Computed values

NiAuSn8 (space group C222)
functional: SevenNet-0 (machine-learned potential)
average volume per atom: 24.8 Å^3/atom

Li2TaNbS6 (space group R3), -2% (0001) biaxial strain
functional: PET-OMat-S (machine-learned potential)
average volume per atom: 19.2 Å^3/atom